Simulation summary

an extra S atom in amorphous Ta2N, in one cell, at the most stable site, with nearby atoms Ta 2.57, Ta 2.57, Ta 2.58, Ta 2.62, Ta 2.66, Ta 2.66 Å away; DFT (r2SCAN) (remark: a most stable site has a host atom moved to another place, and a lower one may have been missed; a learned potential made the glass); Bader effective charge of S: -1.30 e; approximate partial volume of S: 11.1 Å^3; maximum host-atom displacement (Ta atom): 2.89 Å
AlN, pair made of Si on the Al site and S on the N site, charge 0, atom: S with 3 Al at 2.20 to 2.24 Å and 1 Si at 2.50 Å, part of the defect; DFT (r2SCAN); S Bader charge q (ground state): -1.63 e